DFT results

Formula & Space group & Functional & Result \\
\hline
LaYCo$_2$Sn$_2$C & Cm & r²SCAN & states at the Fermi level per eV per atom of its element (La 5d) 0.54; states at the Fermi level per eV per atom of its element (La 4f) 0.070; states at the Fermi level per eV per atom of its element (Y 4d) 0.52; states at the Fermi level per eV per atom of its element (Co 3d) 0.82; states at the Fermi level per eV per atom of its element (Sn 5s) 0.019; states at the Fermi level per eV per atom of its element (Sn 5p) 0.29 \\
Cs3CrSe2S2 & Fmm2 & HSE06 & computed least direct gap 1.33 eV \\